DFT results

Nb2Pd9Te (P4/mmm) was studied in r2SCAN, where its reflectivity at 450 nm equals 56 %, its reflectivity at 550 nm equals 61 %, its reflectivity at 633 nm equals 59 % and its reflectivity at 650 nm equals 59 %.

Within r2SCAN, Fe5Si3 (Im-3m) is found to have a N(E_F) of 0.44 per eV per atom.

Within r2SCAN+U, MnSbF4 (I41/amd) is found to have a volume per atom of 15.9 Å3/atom.

Within r2SCAN shifted to the HSE06 gap, CuK6F12 (R-3) is found to have a n(E ⊥ c) at 589 nm of 1.48 and an index of refraction for c-polarized light (589 nm) of 1.50.

Within HSE06, Au2FrAs (Cmcm) is found to have a computed band gap of 1.46 eV.

Within r2SCAN+rVV10, TiAg2BaSe3S (P1) is found to have an average Bader charge of Ag of 0.30 e, an average Bader charge of Ba of 1.51 e, an average Bader charge of Ti of 1.71 e, an average Bader charge of Se of -0.93 e and an average Bader charge of S of -1.02 e.

Within HSE06, RuLa4Te3 (P2/c) is found to have a computed band gap of 0.00 eV.

Within r2SCAN, Zr6CoSe2 (P-62m) is found to have a rigidity modulus of 70.9 GPa, a Young's modulus (Y) of 180 GPa, a Poisson's ratio of 0.27, a ρ_calc of 7.29 g/cm^3, a bulk modulus of elasticity of 128 GPa and a Ranganathan–Ostoja-Starzewski anisotropy index of 0.04.